Simulation summary

cubic Mo3Si (Pm-3n), Be in solid solution, element-rich limits at μi = μi(pure element) or where a vacancy formation energy reaches zero, other compounds neglected
functional: RPBE on r2SCAN geometries
remark: not checked against measurements
activation energy for interstitial diffusion at equilibrium under Mo-rich conditions, referenced to the most stable site: 4.72 eV
activation energy for interstitial diffusion at equilibrium under Si-rich conditions, referenced to the most stable site: 3.49 eV

clean, distorted cubic TaN(100) surface, adsorbed atomic F, coverage = 0.65/nm2
functional: r2SCAN on r2SCAN+rVV10 geometries
remark: the thin slab distorts; the surface is metastable, as it has a lower form
surface work function in the presence of the adsorbate: 3.55 eV